Formula & Symmetry & System & Functional & Remark & E_form [eV] \\
\hline
Pt₃Pd₁₃ & Amm2 & neutral helium interstitial (Heᵢ), 32-atom cell, Pd-rich & MS-B86bl & doubtful: it includes the strain energy of another functional's geometry & 4.04 \\